Computed values

tetragonal BaRh4Si4 (I4/m); DFT-r2SCAN (remark: metallic, and in good metals electrons carry most of the heat); bulk over shear modulus: 2.81; longitudinal sound speed: 5.48 km/s; transverse sound speed: 2.69 km/s; mean sound speed: 3.02 km/s; Debye temperature: 347 K; minimum lattice thermal conductivity: 0.90 W/(m K)
V5W4Al (P4/mmm); DFT-r2SCAN; log moment slope with log volume: 10.5; hydrostatic bulk modulus: 213 GPa